DFT results

tetragonal RbMnBi (space group No. 129) by BEEF-vdW -> volume 35.4 Å³ per atom
tetragonal Sr4Hf3O10 (space group No. 139), at a pressure of 5 GPa by r2SCAN meta-GGA -> volume 14.0 Å³ per atom